DFT results

When Ni1 Sc2 [I4/mcm] is calculated with r2SCAN meta-GGA, the volumetric mass density is 4.34 g/cm³, the decomposition energy (negative if stable) is 62 meV/atom, the E_coh is 4.51 eV per atom and the electronic DOS g(EF) is 1.17 per eV per atom.
We ran r2SCAN meta-GGA on LiHg4 [Im-3m] and found that its volumetric mass density is 10.78 g/cm³, its E_coh is 0.80 eV per atom and its electronic DOS g(EF) is 0.287 per eV per atom.
When H6 Li1 Ru1 Zr1 [F-43m] is calculated with r2SCAN meta-GGA, the volumetric mass density is 4.78 g/cm³, the decomposition energy (negative if stable) is 12 meV/atom, the E_coh is 3.45 eV per atom and the electronic DOS g(EF) is 0.39 per eV per atom.
When Au1 Sb1 Yb1 [P6_3mc] is calculated with DFT (PBEsol), the volumetric mass density is 11.75 g/cm³ and the electronic DOS g(EF) is 0.21 per eV per atom.
When Li2 Ti1 Zn3 [P4/mmm] is calculated with DFT (PBE), the volumetric mass density is 4.76 g/cm³, the decomposition energy (negative if stable) is 42 meV/atom, the E_coh is 2.14 eV per atom and the electronic DOS g(EF) is 0.55 per eV per atom.
We ran r2SCAN meta-GGA on B2 Ba1 C4 [C2] and found that its volumetric mass density is 3.69 g/cm³, its E_coh is 6.72 eV per atom and its electronic DOS g(EF) is 0.009 per eV per atom.
We ran r²SCAN+rVV10 on La2RuI [P63/mmc] and found that its volumetric mass density is 6.78 g/cm³, its decomposition energy (negative if stable) is -11 meV/atom, its E_coh is 5.02 eV per atom and its electronic DOS g(EF) is 0.51 per eV per atom.
When Ge1 Ir3 Mg2 [P4/mmm] is calculated with r2SCAN meta-GGA, the volumetric mass density is 13.39 g/cm³, the decomposition energy (negative if stable) is 90 meV/atom, the E_coh is 5.13 eV per atom and the electronic DOS g(EF) is 0.25 per eV per atom.
We ran r2SCAN meta-GGA on Al1 Ni2 Zr1 [Fm-3m] and found that its volumetric mass density is 6.95 g/cm³, its E_coh is 5.25 eV per atom and its electronic DOS g(EF) is 0.78 per eV per atom.
We ran r²SCAN+rVV10 on Ga1 S3 Zr1 [P-3m1] and found that its volumetric mass density is 3.82 g/cm³, its decomposition energy (negative if stable) is 4 meV/atom and its E_coh is 5.03 eV per atom.
When Ir1 P1 Ru1 [F-43m] is calculated with r2SCAN meta-GGA, the volumetric mass density is 12.75 g/cm³, the E_coh is 6.04 eV per atom and the electronic DOS g(EF) is 0.81 per eV per atom.
When Na2CaTiS4 [P2] is calculated with r2SCAN meta-GGA, the volumetric mass density is 2.61 g/cm³, the decomposition energy (negative if stable) is 49 meV/atom and the E_coh is 4.29 eV per atom.
We ran r2SCAN meta-GGA on Hf2MoB2 [P4/mbm] and found that its volumetric mass density is 11.84 g/cm³, its E_coh is 6.81 eV per atom and its electronic DOS g(EF) is 0.452 per eV per atom.
We ran r2SCAN meta-GGA on Na1 P1 Sn1 [P6_3mc] and found that its volumetric mass density is 3.63 g/cm³ and its decomposition energy (negative if stable) is 32 meV/atom.
When LiBaCaAu [Pmmn] is calculated with DFT (PBE), the volumetric mass density is 4.76 g/cm³, the decomposition energy (negative if stable) is 19 meV/atom, the E_coh is 2.54 eV per atom and the electronic DOS g(EF) is 0.59 per eV per atom.
We ran r2SCAN meta-GGA on SrHBr [P4/nmm] and found that its volumetric mass density is 4.28 g/cm³, its decomposition energy (negative if stable) is -46 meV/atom and its E_coh is 3.43 eV per atom. In experiments on it, the density is 4.22 g/cm³ (PbClF type, 298 K).